amorphous oxide of Ga and Zn in the atomic ratio 1:2, Zn atom (bonded to 3 O; to 4 O without the defect; 2.67 Å from the defect) at interstitial H (charge -1; as H on metal; nearest metals Zn at 1.7 Å, Ga at 1.7 Å, Zn at 2.7 Å, Zn at 3.0 Å and Zn at 3.1 Å) / DFT-r2SCAN (remark: such values missed their lab check; a learned potential made the glass; usually not the lowest form at this charge) / ⁶⁷Zn quadrupolar coupling constant C_Q: 50.7 MHz / η (EFG): 0.49
amorphous oxide of Ga and Zn in the atomic ratio 1:5, Zn atom (bonded to 4 O at 1.91 to 1.99 Å), defect-free, quenched sample 7 / r2SCAN with semicore states (remark: such values missed their lab check; a learned potential made the glass) / ⁶⁷Zn quadrupolar coupling constant C_Q: 16.3 MHz